Calculations on the reaction H* + H* → H2(g) (recombinative desorption) with one atom from each of two neighbouring top atoms that aren't dimerised (SiH-H and GeH-H) on Si(001)-2x1:H (surface cell area 2.36 nm²) with transition-state theory on ωB97M-V//r²SCAN+rVV10 with a CCSD(T) cluster correction (remark: r2SCAN+rVV10 missed its lab check on barriers; a lower path may exist) yield a log10 k (k in s⁻¹) at 400 °C of -6.1, a log10 k (k in s⁻¹) at 600 °C of -1.6, a log10 k (k in s⁻¹) at 800 °C of 1.2 and a log10 k (k in s⁻¹) at 1000 °C of 3.2.